Simulation summary

With TM, we obtain for rhombohedral Ir3Ru(11-20) surface (R-3m, #166) (t_film = 4.0 Å) (remark: doubtful: it includes the strain energy of another functional's geometry) a surface energy of 3.54 J/m². With r2SCAN+D3(BJ), we obtain for a neutral Ca vacancy in Ca3Pd4Al4 (I-42m) (33-atom cell, from the pure elements) a defect formation energy of 2.96 eV. Calculations on rhombohedral Cu3S8Ti3 (R-3m, #166) with DFT-PBEsol yield a density of states within about 0.4 eV of the Fermi level of 0.413 states/eV per atom, a shear modulus (Hill average) of 28.51 GPa, a Young's modulus (Hill average) of 78.18 GPa, an elastic constant C11 of 149.4 GPa, an elastic constant C12 of 71.72 GPa and an elastic constant C13 of 76.87 GPa. With DFT-PBEsol, we obtain for trigonal Po3Ra2Sr(10-10) surface (P-3m1, #164) (t_film = 13.1 Å) (remark: doubtful: the cell's symmetry or starting geometry may have kept it from a lower structure) an electron affinity of 3.21 eV. With WC, we obtain for trigonal PdRh2 (P-3m1, #164) a density of states within about 0.2 eV of the Fermi level of 1.661 states/eV per atom and a mean Fermi velocity of 3.563 10⁵ m/s. Calculations on the (010) surface of Pd2B (Pnnm) (5.1 Å film) with r2SCAN+SOC (remark: doubtful) yield a density of states within about 0.2 eV of the Fermi level of 0.457 states/eV per atom. With HSE12s, we obtain for a (10-10) surface slab of dihafnium silicide (Hf2Si) (thickness of about 12 Å, with substitution of the outermost Hf by Ta) a density of states within about 0.2 eV of the Fermi level of 0.606 states/eV per atom. Calculations on Zr(Y)× (6-fold site) in trigonal N4Y3Zr2 (P-3m1, #164) (36-atom cell, chemical potentials of the pure elements) with DFT-HSE06 (remark: doubtful: it includes the strain energy of another functional's geometry) yield a defect formation energy of 0.31 eV. Calculations on the (001) surface of Pt4NiCu4 (I4/mmm) (5.5 Å film) with DFT-r2SCAN yield a density of states within about 0.2 eV of the Fermi level of 0.902 states/eV per atom, a spin polarisation near the Fermi level of -28.57 % and a largest spin moment on one atom of 1.252 μB. With DFT-PBEsol, we obtain for a (0001) surface slab of Ag3Ga2 (thickness of about 11 Å, with substitution of the outermost Ga by Sn) (remark: doubtful: the cells may differ in a second way, such as a distortion that only some of them made, so their differences needn't come from the stated change) a work function of 4.27 eV. Calculations on a neutral Pt vacancy (site 3 of 4) in Nb2CrPt9 (P4/mmm) (24-atom cell, from the pure elements) with DFT-r2SCAN yield a defect formation energy of 1.92 eV. With DFT-r2SCAN, we obtain for monoclinic Fe2MnNi3(100) surface (C2/m, #12) (t_film = 14.9 Å) a density of states within about 0.2 eV of the Fermi level of 0.863 states/eV per atom, a spin polarisation near the Fermi level of -64.57 % and a largest spin moment on one atom of 3.678 μB.